Simulation summary

| compound | space group | method | direct absorption onset at α = 1 μm⁻¹ [eV] | calculated optical absorption onset relative to E_g [eV] | direct absorption onset at α = 10 μm⁻¹ [eV] | direct-transition absorption coefficient α(589 nm) [per μm] | ideal PCE at 0.5 μm absorber thickness (direct transitions only) [%] |
|---|---|---|---|---|---|---|---|
| monoclinic ZnAlF5 | C2/c | r2SCAN shifted to the HSE06 gap | 8.74 | 0.71 | 9.29 | 0.00 | 0.0 |
| monoclinic Li4CrOsO6 | C2 | r2SCAN+U shifted to the HSE06 gap | 2.94 | 0.09 | 3.24 | 0.00 | 5.1 |